First-principles data

Calculations on a surface O atom (bonded to Si, and to Al of the adsorbate; 0.2 Å below the adsorbate-free surface's top heavy atom) beside reacted AlMe2(OiPr) (split into C4H10AlO (on O) and CH3 (on Si)) on amorphous SiO2 with 4.1 OH per nm² (coverage 0.69 per nm²) with r2SCAN+rVV10 (remark: one small patch, and a learned potential made the glass; the surface is metastable, as it has a lower form; other products may be lower) yield a bond length O-Si of 1.58 Å and a bond length O-Al (to the adsorbate) of 1.70 Å.